Computed values

| Crystal | Space group | Method | Result |
|---|---|---|---|
| Rh₈LaCa₃ | R3m | r2SCAN | unscreened plasma energy of the conduction electrons 4.38 eV; smallest principal value of unscreened ħω_p 4.25 eV; lowest volume plasmon energy Ep 9.99 eV; −ε′/ε″ (633 nm) 0.86; solar-weighted absorptance of an optically thick sample 32 %; daylight transmittance of a 10 nm film 26 % |
| GaTiSc | P4/nmm | r2SCAN | unscreened plasma energy of the conduction electrons 3.10 eV; smallest principal value of unscreened ħω_p 1.69 eV; lowest volume plasmon energy Ep 15.06 eV; −ε′/ε″ (633 nm) 0.27; solar-weighted absorptance of an optically thick sample 44 %; daylight transmittance of a 10 nm film 33 % |
| Zn₁₁MgSr | C2/m | r2SCAN | unscreened plasma energy of the conduction electrons 5.63 eV; smallest principal value of unscreened ħω_p 4.88 eV; lowest volume plasmon energy Ep 11.50 eV; −ε′/ε″ (633 nm) 0.83; solar-weighted absorptance of an optically thick sample 23 %; daylight transmittance of a 10 nm film 13 % |
| PdRhV₂ | P4/mmm | r2SCAN | unscreened plasma energy of the conduction electrons 4.60 eV; smallest principal value of unscreened ħω_p 4.45 eV; lowest volume plasmon energy Ep 11.30 eV; −ε′/ε″ (633 nm) 0.19; solar-weighted absorptance of an optically thick sample 35 %; daylight transmittance of a 10 nm film 14 % |
| CuAuSe2 | C2/m | r2SCAN+rVV10 | unscreened plasma energy of the conduction electrons 2.93 eV; smallest principal value of unscreened ħω_p 1.51 eV; lowest volume plasmon energy Ep 13.91 eV; interband transition threshold 0.65 eV; solar-weighted absorptance of an optically thick sample 50 %; daylight transmittance of a 10 nm film 35 % |
| CuNiHf₄P₂ | Pm | r2SCAN | unscreened plasma energy of the conduction electrons 3.40 eV; smallest principal value of unscreened ħω_p 2.08 eV; lowest volume plasmon energy Ep 18.88 eV; solar-weighted absorptance of an optically thick sample 50 %; daylight transmittance of a 10 nm film 34 %; bandwidth of hyperbolic dispersion 0.00 eV |
| IrNbHf₂ | P4/mmm | r2SCAN | unscreened plasma energy of the conduction electrons 4.84 eV; smallest principal value of unscreened ħω_p 3.33 eV; lowest volume plasmon energy Ep 19.38 eV; −ε′/ε″ (633 nm) 0.36; solar-weighted absorptance of an optically thick sample 37 %; daylight transmittance of a 10 nm film 29 % |
| Au₆ZrHf₂ | C2/m | r2SCAN | unscreened plasma energy of the conduction electrons 3.25 eV; smallest principal value of unscreened ħω_p 2.91 eV; lowest volume plasmon energy Ep 12.09 eV; solar-weighted absorptance of an optically thick sample 48 %; daylight transmittance of a 10 nm film 26 %; bandwidth of hyperbolic dispersion 0.00 eV |